First-principles data

formula, space group, theory, principal EFG component V_zz at the Tl site [×10²¹ V/m²], principal EFG component V_zz at the Ni site [×10²¹ V/m²], principal EFG component V_zz at the V site [×10²¹ V/m²], principal EFG component V_zz at the F site [×10²¹ V/m²], EFG asymmetry parameter η at the F site
cubic VNiTl2F6, "Fm-3m, No. 225", r²SCAN+U, 0.00, 0.00, 0.00, 8.70, 0.00